r2SCAN run on Ge (space group #227), cleavage fracture on a (111) plane decorated with Sn_Ge substitutional defects, Sn coverage 1.79 atoms nm⁻² or 1 per 4 primitive 1×1 cells of the plane, no net cell charge, cut through a 2.46 Å interlayer gap, Sn embedded in the bulk before separation (remark: estimated from the stress that remains) finished: length increase ΔL perpendicular to the sheet = 0.12 Å